SrAu3Ga2 [P6/mmm, hexagonal] by MS2 -> density of states within about 0.2 eV of the Fermi level 0.427 states/eV per atom
TaCo5 [C2/m, monoclinic] by DFT-r2SCAN -> density of states within about 0.2 eV of the Fermi level 0.807 states/eV per atom, spin polarisation near the Fermi level -51.60 %, shear modulus (Hill average) 85.37 GPa, Young's modulus (Hill average) 225.1 GPa, largest spin moment on one atom 1.772 μB, Poisson's ratio (Hill average) 0.318
Cs2Te3 [Cmc2_1, orthorhombic], +1% uniaxial strain along [100] by HSE06@PBE -> calculated band gap 1.08 eV
Hf4ZrSnN8 [Amm2, orthorhombic], -1.2% uniaxial strain along [010] by DFT-r2SCAN -> lattice constant a 10.54 Å, lattice constant b 3.063 Å, lattice constant c 10.33 Å, density 10.31 g/cm³, mean distance to the nearest neighbour 2.144 Å, shortest distance from Sn to its first shell of neighbours 2.142 Å
Nb5Sn [Cmmm] by PET-MAD-S 1.6 (machine-learned potential) -> shear modulus (Hill average) 39.23 GPa, Young's modulus (Hill average) 107.9 GPa, Poisson's ratio (Hill average) 0.375, longitudinal speed of sound in a polycrystal 4.755 km/s, transverse speed of sound in a polycrystal 2.127 km/s, elastic Debye temperature 269.6 K
Zr3N [P6322], on the lattice of Zr3O by DFT (LDA) (remark: doubtful: the average over energy may be far from the value at the Fermi level itself, and can even change the other way) -> density of states within about 0.2 eV of the Fermi level 0.746 states/eV per atom
SrPtCuGa2 [P4/nmm] by optB88-vdW -> calculated band gap 0.00 eV
Ga2SbP [Pmc21] by DFT-HSE06 -> transverse speed of sound in a polycrystal 2.952 km/s, elastic Debye temperature 336.1 K